TPSS gives B$_{2}$O$_{3}$-II (remark: doubtful: it includes the strain energy of another functional's geometry) an energy relative to the P3121 phase of 1.08 meV/atom.

r2SCAN+D3(BJ) gives 1T-GeS2 [P-3m1] (remark: doubtful) an energy relative to the P3121 phase of 29.23 meV/atom.

rev-vdW-DF2 predicts that stishovite (SiO$_{2}$) has an energy relative to the P3121 phase of 78.60 meV/atom.

r2SCAN predicts that rutile-type ZrO$_{2}$ has an energy relative to the P3121 phase of -340.1 meV/atom.